Calculated properties

When the titanium-carbon pair (TiZr–CO) in monoclinic ZrO2 (P2_1/c, #14) (charge +1, spin 1/2, on the O site with 3 Zr at a mean 2.09 Å, about C1 symmetry, nucleus: Zr with 6 O at 2.04 to 2.28 Å and 1 C at 2.39 Å, 2.39 Å from the atom with the most spin) is calculated with PBEsol on HSE06 geometries (remark: hardly checked against measurements for such a metal; this charge is never the stable one; the isotropic part is numerically unsure by about 3 MHz; the isotropic part lacks core polarization), the isotropic ⁹¹Zr HFCC is -9.59 MHz.

We ran PBEsol on HSE06 geometries on the hydrogen-silicon pair (H_i–Si_Hf) in ordered Hf0.5Zr0.5O2 (Pc, #7) (polar orthorhombic phase, Hf and Zr in alternate (001) planes, charge 0, spin 1/2, about C1 symmetry, nucleus: Zr with 7 O at 2.09 to 2.31 Å, 3.3 Å from the atom with the most spin) (remark: this charge is never the stable one; the isotropic part is numerically unsure by about 3 MHz; the isotropic part lacks core polarization) and found that its isotropic ⁹¹Zr HFCC is -6.29 MHz.